Simulation summary

Task: estimate the r²SCAN result for ordered Na₀.₅Li₀.₅YS₂ in P1̄ (P-1 order).
Answer: hole effective mass (harmonic mean over directions) 0.662 m_0 and energy difference ΔE with respect to the C2/m ordered configuration 21.88 meV/atom

Task: estimate the PBEsol+D3 result for Si₂CO₆ in C222 (remark: doubtful).
Answer: hole effective mass (harmonic mean over directions) 2.250 m_0

Q: What does PBEsol give for Ga₅AlAs₆ in P3m1?
A: The hole effective mass (harmonic mean over directions) is 0.090 m_0.

Q: What does PBEsol give for ordered Ga₀.₂₅Al₀.₇₅N in P4̄3m (+1.8% shear strain between [001] and [110]) (remark: doubtful)?
A: The hole effective mass (harmonic mean over directions) is 0.683 m_0.

Task: estimate the LDA result for lanthanum scandate in P3m1.
Answer: hole effective mass (harmonic mean over directions) 2.101 m_0

Q: What does GLLB-SC give for ordered In₀.₇₅Ga₀.₂₅Se₀.₇₅S₀.₂₅ in P3m1 (+1% biaxial strain in the (0001) plane, other dimensions held)?
A: The hole effective mass (harmonic mean over directions) is 0.220 m_0.

Task: estimate the PBEsol result for monoclinic nickel tungstate (+1.5% uniaxial strain along [001]) (remark: doubtful).
Answer: hole effective mass (harmonic mean over directions) 1.614 m_0

Task: estimate the PBEsol result for ordered Hf₀.₅Zr₀.₅SiO₄ in Amm2 (at 1.5 GPa).
Answer: hole effective mass (harmonic mean over directions) 1.255 m_0

Task: estimate the PBE result for NaAgCl₂ in Amm2.
Answer: hole effective mass (harmonic mean over directions) 1.504 m_0

Task: estimate the PBEsol result for ordered MoSe₀.₂₅Te₁.₇₅ in P3m1.
Answer: hole effective mass (harmonic mean over directions) 1.560 m_0

Q: What does LDA+U give for Y₂HfTiO₇ in Cm?
A: The hole effective mass (harmonic mean over directions) is 1.520 m_0.

Task: estimate the WC result for cubic ZrO2 in Fm-3m.
Answer: hole effective mass (harmonic mean over directions) 0.719 m_0

Q: What does LDA give for ZnSnO2 in P4mm?
A: The hole effective mass (harmonic mean over directions) is 1.058 m_0.

Q: What does PBEsol give for a nanosheet of WSSe (+4% uniaxial strain along a shortest lattice vector)?
A: The hole effective mass (harmonic mean over directions) is 0.400 m_0, the strain energy per atom is 17.31 meV/atom and the uniaxial membrane stress (negative in compression) is 4.602 N/m.

Task: estimate the r²SCAN result for LuAgS₂ in I4₁/amd (+1.6% biaxial strain in the (100) plane).
Answer: hole effective mass (harmonic mean over directions) 0.571 m_0, strain energy per atom 3.077 meV/atom and ⟨σ∥⟩ (tension positive) 1.533 GPa

Task: estimate the LAK result for MnGeO₄ in Cmmm (remark: not the ground state).
Answer: hole effective mass (harmonic mean over directions) 1.592 m_0 and largest on-site spin moment 2.837 μB